Simulation summary

| crystal | symmetry | system | method | remark | nearest-neighbor W-Mo distance (charge state +1) [Å] | nearest-neighbor W-Mo distance (charge state 0) [Å] | nearest-neighbor W-Mo distance (charge state -2) [Å] |
|---|---|---|---|---|---|---|---|
| 2H-MoTe2 | P63/mmc, #194 | interstitial W atom (W_{i}) | DD-RSH-CAM | this charge state isn't settled | 2.59 | 2.58 | 2.58 |